Calculated properties

Crystal, Space group, lab value, Method, Result
cesium chromium arsenide Cs2CrAs2, "Ibam, orthorhombic", -, r²SCAN+rVV10, D_calc 4.40 g/cm³; cohesive energy per atom 2.78 eV atom⁻¹; electronic density of states at the Fermi level N(EF) 0.678 per eV per atom
rhodium platinum boride Rh6Pt3B, "P-31m, trigonal", -, r2SCAN meta-GGA, D_calc 14.74 g/cm³; energy above the lowest-energy combination of other phases 46 meV per atom; cohesive energy per atom 5.65 eV atom⁻¹; electronic density of states at the Fermi level N(EF) 1.51 per eV per atom
TcCl4, Pbca, density = 3.3 g/cm³, r²SCAN+rVV10, D_calc 3.28 g/cm³; energy above the lowest-energy combination of other phases -167 meV per atom; cohesive energy per atom 3.42 eV atom⁻¹
hafnium osmium rhodium phosphide Hf2OsRhP2, "P21/m, monoclinic", -, r2SCAN meta-GGA, D_calc 13.13 g/cm³; energy above the lowest-energy combination of other phases 11 meV per atom; cohesive energy per atom 6.64 eV atom⁻¹; electronic density of states at the Fermi level N(EF) 0.39 per eV per atom
calcium lanthanum manganese oxide CaLa2MnO6, "P21/c, monoclinic", -, DFT (PBE), D_calc 5.84 g/cm³; energy above the lowest-energy combination of other phases -2 meV per atom; cohesive energy per atom 6.17 eV atom⁻¹
La-Pa-Al compound LaPaAl2, "Amm2, orthorhombic", -, r2SCAN meta-GGA, D_calc 6.60 g/cm³; energy above the lowest-energy combination of other phases 281 meV per atom; cohesive energy per atom 4.50 eV atom⁻¹; electronic density of states at the Fermi level N(EF) 0.80 per eV per atom
copper cadmium phosphide Cu2Cd3P10, "R3m, rhombohedral", -, DFT (PBE), D_calc 4.33 g/cm³; energy above the lowest-energy combination of other phases 3 meV per atom; cohesive energy per atom 3.09 eV atom⁻¹
AcCoO3, R-3c, -, r²SCAN+U, D_calc 9.17 g/cm³; electronic density of states at the Fermi level N(EF) 0.113 per eV per atom
(NH4)2NaFeF6, "Fm-3m, cubic", -, r2SCAN meta-GGA, D_calc 2.46 g/cm³; energy above the lowest-energy combination of other phases -4 meV per atom; cohesive energy per atom 3.74 eV atom⁻¹
barium calcium uranium oxide Ba2CaUO6, "R-3, rhombohedral", -, r2SCAN meta-GGA, D_calc 6.58 g/cm³; energy above the lowest-energy combination of other phases -50 meV per atom; cohesive energy per atom 6.26 eV atom⁻¹
CuSeO4, Cmcm, -, r2SCAN meta-GGA, D_calc 4.74 g/cm³; energy above the lowest-energy combination of other phases 17 meV per atom; cohesive energy per atom 3.64 eV atom⁻¹
V2AlB6, R-3m, -, r2SCAN meta-GGA, D_calc 4.44 g/cm³; energy above the lowest-energy combination of other phases 10 meV per atom; cohesive energy per atom 6.09 eV atom⁻¹; electronic density of states at the Fermi level N(EF) 0.20 per eV per atom